First-principles data

At the r²SCAN level, a (100) slab of Ti6Ni2N (C2/m) (slab thickness = 5.0 Å) shows a vacuum work function of 4.54 eV. At the HSE06 level, Rb2ZrCl2I4 (C2/m) shows a calculated energy gap of 2.94 eV. At the HSE06 level, Fe substituting for Mn in TaNbMoMn (P4mm) (1 in 8) shows an average DOS within approximately ±0.4 eV of the Fermi level of 0.539 states/eV per atom. According to HSEsol, a free-standing 2D crystal of WMoS4 (Cmm2) (1-layer) has an ionization potential (IP) of 6.29 eV. According to optB88-vdW, Hf2ZrFe6Al3 (Immm) has a magnetic moment of 0.20 μB/atom. According to HSE06, a slab model of the (311) surface of YbAl3 (thickness ~8 Å, In replacing the outermost Al atoms) has a vacuum work function of 3.54 eV. According to PBEsol, a (110) slab of Ir4Rh5Ni (P4/mmm) (slab thickness = 3.8 Å) has a magnetic moment of 0.06 μB/atom. At the PBEsol level, a (100) slab of LaVO4 (P4/nbm) (slab thickness = 5.7 Å) shows an electron affinity of 3.84 eV. At the LDA level, a (010) slab of Ga2SSe2 (Cm) (slab thickness = 5.6 Å) shows an electron affinity of 4.23 eV. According to HSE12s, SrPb2Te2Se (C2) (remark: doubtful: it includes the strain energy of another functional's geometry) has an E_mix (ref. SrPb2Te3 and SrPb2Se3, both Immm) of 16.24 meV atom⁻¹. According to PET-MAD-S 1.6 (machine-learned potential), TiNbSi4 (F222) has a formation energy per atom of -0.54 eV atom⁻¹. At the WC level, Zn2OS (I-42d) shows a me* of 0.15 m_e. At the r²SCAN level, the (11-20) surface of Ta2WN3 (P-6m2) (5.8 Å film) shows an average DOS within approximately ±0.2 eV of the Fermi level of 0.534 states/eV per atom. At the PET-MAD-S 1.6 (machine-learned potential) level, a (100) slab of Mg6AuGa (I4/mmm) (slab thickness = 9.8 Å) shows a γ_surf of 0.69 J/m^2. At the r2SCAN+SOC level, a Br-for-C substitution in V2AlC MAX phase (1-in-8 replacement) shows an average DOS within approximately ±0.4 eV of the Fermi level of 0.612 states/eV per atom. According to TM, 2H-Ag has an average DOS within approximately ±0.4 eV of the Fermi level of 0.283 states/eV per atom. According to r²SCAN, Hf4SnGe (P4/mcc) has an average DOS within approximately ±0.4 eV of the Fermi level of 0.426 states/eV per atom. According to HSE06, the (111) surface of Cu3Zn (Pm-3m) (6.3 Å film) (remark: doubtful: the k-mesh, or the interpolation on it, may be too coarse) has an average DOS within approximately ±0.2 eV of the Fermi level of 0.266 states/eV per atom. At the r2SCAN+SOC level, a Cd-for-In substitution in HgInCl (I4/mmm) (1-in-10 replacement) (remark: doubtful: it includes the strain energy of another functional's geometry) shows a ΔE_sub of 0.49 eV. According to r2SCAN+D3(BJ)-ATM, a neutral vacant Ta site (next to 4 Mo, 4 Ta and 6 W) in Ta2W3Mo3 (Pmm2) (32 atoms per supercell) has an average DOS within approximately ±0.4 eV of the Fermi level of 0.542 states/eV per atom. According to r2SCAN+SOC, a neutral Mo-on-W antisite in WMo2Ru3 (P-6m2) (54 atoms per supercell) has an average DOS within approximately ±0.4 eV of the Fermi level of 0.864 states/eV per atom. At the PBEsol level, a (110) slab of Hf3MoRu2 (P4/mmm) (slab thickness = 9.1 Å) shows a γ_surf of 2.54 J/m^2. According to OFR2, ZrTiI4 (Cm) (remark: doubtful: it includes the strain energy of another functional's geometry) has a formation energy per atom of -1.09 eV atom⁻¹. According to vdW-DF2, ScGe2 (Fddd) has a calculated energy gap of 0.00 eV. Experimentally, ScGe2 (ZrSi2 type) has a band gap of 0 eV (a metal, no gap).